PdPtGeSi (Pmc21), on the lattice of CoPtGeSi by PBEsol → D(E) averaged from about 0.2 eV below to about 0.2 eV above EF 0.225 states/eV per atom